Simulation summary

With r2SCAN+U+rVV10 shifted to the HSE06 gap, we obtain for CrSbO₂F₆ (space group P1̄, No. 2) a n(0) of 1.77, a high-frequency dielectric constant of 3.15, an index of refraction n for 589 nm light of 1.82, a birefringence in the long-wavelength limit of 0.102, an optical anisotropy Δn (589 nm) of 0.127 and an Abbe no. of 18.
Calculations on Na₂V₃O₇ (space group P3̄, No. 147) with r2SCAN+U shifted to the HSE06 gap yield a n(0) of 1.87, a high-frequency dielectric constant of 3.49, an index of refraction n for 589 nm light of 1.91, a birefringence in the long-wavelength limit of 0.083, an optical anisotropy Δn (589 nm) of 0.084 and an Abbe no. of 26.
With DFT-r2SCAN, we obtain for Zr₃Au₄Ge₄ (space group Pm, No. 6) an Au–Ge nearest-neighbor distance of 2.48 angstrom and a Zr–Ge nearest-neighbor distance of 2.68 angstrom.
Calculations on ordered MgGa₂.₅Al₀.₅ (space group Pbam, No. 55) with DFT-r2SCAN yield an interband part of Im ε(ω) at a photon energy of 0.5 eV of 187, an interband part of Im ε(ω) at a photon energy of 0.75 eV of 92, an interband part of Im ε(ω) at a photon energy of 1 eV of 75, an interband part of Im ε(ω) at a photon energy of 1.25 eV of 80, an interband part of Im ε(ω) at a photon energy of 1.5 eV of 42 and an interband part of Im ε(ω) at a photon energy of 2 eV of 19.